{"formula": "barium aluminum oxide (Ba2Al2O5)", "sg": "P4/mmm, tetragonal", "xc": "SevenNet-0 (machine-learned potential)", "softest optical mode frequency at q = 0 (negative if unstable) [cm⁻¹]": 98.88}
{"formula": "Bi1 Gd4 S4 Sb1", "sg": "P4/mmm, tetragonal", "xc": "BEEF-vdW", "calculated energy band gap [eV]": 0.00}
{"formula": "intermetallic V3NbRu2", "sg": "P4/mmm, tetragonal", "xc": "DFT (PBEsol)", "atomic volume [Å3/atom]": 13.8}
{"formula": "WRu8", "sg": "I4/mmm", "case": "+1.5% shear strain between [001] and [110]", "xc": "HSE12s", "mean density of states in a window of roughly ±0.2 eV centred on E_F [states/eV per atom]": 0.879}